We ran HSE12s on cubic PdMoTi2 (Fm-3m) and found that its density of states N(E) averaged over approximately EF ± 0.2 eV is 0.334 states/eV per atom and its mean carrier speed at the Fermi energy is 4.124 10⁵ m/s.
When the (100) surface plane of tetragonal Fe4ZrSi2 (P42/mnm) (10.3 Å slab) is calculated with r²SCAN, the density of states N(E) averaged over approximately EF ± 0.2 eV is 0.605 states/eV per atom, the electron spin polarization in an energy window around EF is -14.58 % and the maximum atom-resolved spin moment is 3.052 μB.
We ran GGA-PBEsol on a (111) film of Sn3Pr (~8 Å thick) (remark: doubtful) and found that its density of states N(E) averaged over approximately EF ± 0.2 eV is 1.761 states/eV per atom.
When the (100) surface plane of tetragonal Cu2MnMgS4 (I-42m) (5.3 Å slab) is calculated with GGA-PBEsol, the density of states N(E) averaged over approximately EF ± 0.2 eV is 0.215 states/eV per atom, the electron spin polarization in an energy window around EF is 100 % and the maximum atom-resolved spin moment is 2.660 μB.
We ran GGA-PBEsol on the (110) surface plane of orthorhombic ordered Hf1.5Zr0.5Co (Pmc21) (11.4 Å slab) and found that its density of states N(E) averaged over approximately EF ± 0.2 eV is 0.844 states/eV per atom.
We ran HSE on a (101) film of In2Pt (~11 Å thick) (remark: doubtful) and found that its density of states N(E) averaged over approximately EF ± 0.2 eV is 0.368 states/eV per atom.
We ran GGA-PBEsol on the (100) surface plane of tetragonal Ni5Fe4 (I4/mmm) (15.0 Å slab) and found that its density of states N(E) averaged over approximately EF ± 0.2 eV is 1.074 states/eV per atom and its maximum atom-resolved spin moment is 2.928 μB.
We ran GGA-PBEsol on the (100) surface of Hf2TiC2 (C2/m) (9.5 Å film) and found that its density of states N(E) averaged over approximately EF ± 0.2 eV is 0.634 states/eV per atom.
We ran GGA-PBEsol on the (010) surface plane of orthorhombic Au5Ta (Amm2) (5.6 Å slab) (remark: doubtful: the cells may differ in a second way, such as a distortion that only some of them made, so their differences needn't come from the stated change) and found that its density of states N(E) averaged over approximately EF ± 0.2 eV is 0.494 states/eV per atom.
When a (110) film of HfO2 (about 11 Å thick, with Se for the outermost O) is calculated with GGA-PBEsol (remark: doubtful), the density of states N(E) averaged over approximately EF ± 0.2 eV is 0.300 states/eV per atom.
We ran v2-sregTM on the (101) surface plane of tetragonal Al3FeMn2 (P4/mmm) (10.8 Å slab) and found that its density of states N(E) averaged over approximately EF ± 0.2 eV is 0.719 states/eV per atom, its electron spin polarization in an energy window around EF is -48.87 % and its maximum atom-resolved spin moment is 3.593 μB.
We ran r2SCAN+SOC on the (101) surface of Ca5Mg4Y (P4/mmm) (15.2 Å film) and found that its density of states N(E) averaged over approximately EF ± 0.2 eV is 1.083 states/eV per atom.
When rhombohedral Pd2Mo (R-3m) is calculated with HSE, the density of states N(E) averaged over approximately EF ± 0.2 eV is 0.809 states/eV per atom and the mean carrier speed at the Fermi energy is 5.332 10⁵ m/s.
When a (110) film of Au3Pt (~8 Å thick ({100} of the parent cubic lattice), outermost Au replaced by Cu) is calculated with DFT-LDA, the density of states N(E) averaged over approximately EF ± 0.2 eV is 0.463 states/eV per atom.
We ran HSE on hexagonal Mg3Ca (P63/mmc) and found that its density of states N(E) averaged over approximately EF ± 0.2 eV is 0.494 states/eV per atom.
When the (110) surface of NbNi2Sn (Fm-3m) (8.7 Å film) is calculated with HSE12s, the density of states N(E) averaged over approximately EF ± 0.2 eV is 0.429 states/eV per atom.
When the (100) surface of V2Pd (P4/nmm) (7.4 Å film) is calculated with r²SCAN (remark: doubtful), the density of states N(E) averaged over approximately EF ± 0.2 eV is 0.786 states/eV per atom, the electron spin polarization in an energy window around EF is 28.22 % and the maximum atom-resolved spin moment is 1.980 μB.
We ran HSE on the (100) surface plane of tetragonal Co3FeSc4 (I4/mmm) (8.7 Å slab) and found that its density of states N(E) averaged over approximately EF ± 0.2 eV is 0.302 states/eV per atom and its maximum atom-resolved spin moment is 2.732 μB.
When orthorhombic AlNiW (Cmmm) is calculated with HSE, the density of states N(E) averaged over approximately EF ± 0.2 eV is 0.399 states/eV per atom.
When the (110) surface plane of tetragonal PtIr2Ti3 (P4/mmm) (8.1 Å slab) is calculated with rev-vdW-DF2, the density of states N(E) averaged over approximately EF ± 0.2 eV is 1.076 states/eV per atom.
We ran GAM on the (11-20) surface of SrZn2 (P63/mmc) (8.7 Å film) and found that its density of states N(E) averaged over approximately EF ± 0.2 eV is 0.630 states/eV per atom.
We ran SOGGA on the (11-20) surface plane of trigonal ordered ZrNi2In0.5Ga0.5 (P-3m1) (10.4 Å slab) and found that its density of states N(E) averaged over approximately EF ± 0.2 eV is 0.777 states/eV per atom.
When a sheet of monoclinic Sn3VSSe7 (Cm) (1-layer) is calculated with DFT-LDA, the density of states N(E) averaged over approximately EF ± 0.2 eV is 0.281 states/eV per atom, the electron spin polarization in an energy window around EF is 43.91 % and the maximum atom-resolved spin moment is 0.928 μB.
When the (11-20) surface of Y3PdAg2 (P-3m1) (10.0 Å film) is calculated with rMS-RPBEl, the density of states N(E) averaged over approximately EF ± 0.2 eV is 0.820 states/eV per atom.